Wulff-shaped particle of α-PbO2-type (Pbcn) TiO2, bare, from bulk and surface energies alone
functional: r²SCAN+rVV10
remark: this method missed its lab check; probably wrong, as the bulk phases come out in the wrong order
equivalent sphere diameter above which it is more stable than the rutile (P42/mnm) phase (at that phase's density): 23 nm